DFT results

In2Ga2N3As (space group P3m1, no. 156), at 3 GPa
functional: r²SCAN+D3(BJ)
lattice constant a: 3.193 Å
unit-cell edge length c: 14.02 Å
density: 6.520 g/cc
avg. NN distance rNN: 2.064 Å
shortest N–neighbor distance in the first coordination shell: 1.933 Å
largest N–ligand distance in the first coordination shell: 2.156 Å

TiTaNbC3 (space group P3m1)
functional: PBEsol
lattice constant a: 3.114 Å
unit-cell edge length c: 7.598 Å
density: 9.313 g/cc
avg. NN distance rNN: 2.189 Å

HfZrSnS6 (space group P3m1, no. 156)
functional: PBE+D3(BJ)
lattice constant a: 3.632 Å
unit-cell edge length c: 17.28 Å
density: 4.886 g/cc
avg. NN distance rNN: 2.557 Å

ordered Sn0.25Si0.25Ge0.5 (space group R3m, no. 160), +1.6% biaxial strain in the (0001) plane
functional: LDA
lattice constant a: 4.152 Å
unit-cell edge length c: 39.91 Å
density: 4.884 g/cc
avg. NN distance rNN: 2.471 Å
shortest Ge–neighbor distance in the first coordination shell: 2.378 Å
largest Ge–ligand distance in the first coordination shell: 2.629 Å